Calculated properties

an O vacancy with added NH near the interface of SiO2 on Si0.5Ge0.5(001) strained to Si, 0.3 Å into the Si0.5Ge0.5 from interface 1
functional: hybrid DFT (HSE06)
remark: one site in one model; a metastable level; the passivant doesn't stay bonded at the defect; its rebonding leaves an atom further out short of a bond; this method missed its lab check
trap energy ET − EV for the -1/-2 transition, with respect to the Si0.5Ge0.5 valence band: 0.58 eV

the gas-phase protolysis Nb(OH)2F3 + H2O → Nb(OH)3F2 + HF
functional: PW6B95-D3(BJ)//ωB97X-D3(BJ)
remark: the same calculation in ωB97M-V missed its lab check on activation energies; the saddle lies below the separated products; a lower saddle may exist
activation enthalpy at 298 K relative to the separated reactants on the singlet surface: 8.5 kJ mol⁻¹

reaction Ru(Me-amd)2* + O* → Ru(CH3NC(CH3)NCH2)(Me-amd)* + OH* on Ru(10-15), Me-amd: N,N'-dimethylacetamidinate
functional: r²SCAN+rVV10//rev-vdW-DF2
remark: the same calculation in rev-vdW-DF2 missed its lab check; the barrier may be far too high, as the path may not begin at the reactant's lowest pose
activation energy relative to the separately adsorbed reactants: 1.86 eV

diffusion of ruthenium in bulk iridium
functional: RPBE
remark: the same calculation in r2SCAN missed its lab check; not relaxed in its magnetic state
diffusion activation energy Q, including any defect formation: 4.26 eV

a shorted capacitor of polar (Pca21) Hf0.5Zr0.5O2 (001) between O-ended IrO2(100) electrodes, 8 cation planes thick, ordered alloy, rutile IrO2 strained to fit the film, abrupt single-domain model, polarization counted from cubic fluorite, with 1 O added for each outermost cation at its top interface, polarized toward the top interface
functional: r²SCAN+rVV10
remark: not checked against measurements; carriers spilled into the film in r2SCAN+rVV10, so barriers and fields reflect a pinned band edge, not the interface
out-of-plane polarisation at the film centre normalised to the bulk value: 121 %

non-crystalline Ga2O3, O atom (bonded to 3 Ga; to 4 Ga without the defect; 2.85 Å from the defect) at an O vacancy holding two H (charge +2; as one H on metal and a hydroxyl; the missing O was bonded to 3 Ga; nearest metals Ga at 1.8 Å, Ga at 1.8 Å, Ga at 2.3 Å, Ga at 2.9 Å and Ga at 3.3 Å)
functional: LAK on r²SCAN geometries
remark: such values missed their lab check; a learned potential made the glass; the sign means little, as η is near 1
¹⁷O quadrupole coupling constant (C_Q): -4.14 MHz

Ta3N5 (tantalum(V) nitride) in Cmcm, Ta-site vanadium, 8f site, CN = 6 (N), mean bond length 2.09 Å, elemental-referenced Δμ_V = -1.69 eV and Δμ_Ta = -1.68 eV
functional: r²SCAN with HSE06 band edges
remark: not checked against measurements
defect formation energy at the valence band maximum (q = +4): -0.86 eV
defect formation energy at the valence band maximum (q = +3): 0.07 eV
defect formation energy at the valence band maximum (q = +2): 1.12 eV
defect formation energy at the valence band maximum (q = 0): 1.67 eV
defect formation energy at the valence band maximum (q = -1): 3.37 eV
defect formation energy at the valence band maximum (q = -2): 5.25 eV

gas-phase ion-pair formation e⁻ + AsMe2(NiPr2) → AsMe(NiPr2)⁺ + CH3⁻ + e⁻
functional: r²SCAN-D4//ωB97X-D3(BJ)
remark: not checked against measurements
thermodynamic threshold (T = 0 K): 8.57 eV

polar orthorhombic (Pca21) ZrO2 with Ba on 3.12% of the cation sites and W on 3.12% of the cation sites, stress-free, one quasi-random Zr30BaWO64 cell
functional: DFT (LDA)
remark: not checked against measurements
a-axis lattice constant: 5.231 angstrom
cell length b: 5.041 angstrom
lattice constant c: 5.056 angstrom

layered hexagonal (held flat) AlN with Mg on 16.7% of the cation sites and Si on 16.7% of the cation sites, clamped to the wurtzite phase's (0001) plane at -2% biaxial strain, one quasi-random Al32Mg8Si8N48 cell
functional: DFT (LDA)
remark: not checked against measurements
relative energy with respect to the wurtzite film: 554.8 meV per formula unit

4H-silicon carbide in P6_3mc, complex formed by Si-site Ga and H at an interstitial site (Ga_Si–H_i), 4H polytype, charge 0, on the Si site with 4 C at 1.89 to 1.90 Å, atom: C with 3 Si at 1.85 to 1.86 Å and 1 Ga at 1.92 Å, 1.9 Å from the defect
functional: PBEsol ΔSCF on r²SCAN geometries
remark: such values missed their lab check
C 1s XPS chemical shift vs. the equivalent site in the defect-free crystal: -0.26 eV
ΔEB(C 1s) relative to the perfect-crystal C site average: -0.23 eV

β-Si3N4(0001) with 6.0 NH2 and 6.0 NH per nm², band of the Si-N stretch of NH2 bonded to Hf and Si (one mode per cell) at the reacting site before the step N-Hf(NH2)(NMe2)2* + NH3 → N-Hf(NH2)2(NMe2)* + HNMe2 (earlier: Hf(NMe2)4 binds at N-H and loses NMe2 as HNMe2, then NH3 replaces the grafted group's NMe2 with NH2, releasing HNMe2), 1.5 nm² cell
functional: DFT (PBEsol)
bond length averaged over the stretching bonds: 1.765 angstrom